First-principles data

crystal & system & method & rise of the Al (at 4.1 fs) [Å] & rise of the Al (at 8.49 fs) [Å] & rise of the Al (at 12.35 fs) [Å] & rise of the Al (at 17.22 fs) [Å] & rise of the Al (at 21.62 fs) [Å] & rise of the Al (at 27.46 fs) [Å] \\
\hline
fluorinated α-Al2O3(0001) slab, 5.1 F nm⁻² terminal and 5.1 F nm⁻² bridging & recoil ejection of Al from the surface, Al launched straight out along the surface normal, E_recoil = 24.94 eV, 5×Al-O + 1×Al-F bonds, 3.24 Å under the highest atom, A = 1.37 nm², T = 0 K, one run & r2SCAN molecular dynamics & 0.54 & 1.07 & 1.52 & 2.06 & 2.50 & 3.04 \\